Simulation summary

When NbOsB (space group Pbam) is calculated with r2SCAN, the E_f is -0.59 eV per atom.
When Ba6ZrO8 (space group Fm-3m) is calculated with r2SCAN, the E_f is -2.99 eV per atom.
When Cu2CdSiSe2S2 (space group C2) is calculated with HSE06, the E_f is -0.59 eV per atom.
We ran r2SCAN on Ga3SiCN3 (space group Pm) and found that its E_f is -0.46 eV per atom.
When Na2MgCrF7 (space group Imma) is calculated with r2SCAN, the E_f is -3.31 eV per atom.
We ran r2SCAN on Ti6ON (space group P-31c) and found that its E_f is -1.30 eV per atom.
When Sc2NiAs (space group P2_1/m) is calculated with r²SCAN+rVV10, the E_f is -0.98 eV per atom.
When LaInO (space group P4/nmm) is calculated with rev-vdW-DF2, the E_f is -2.19 eV per atom.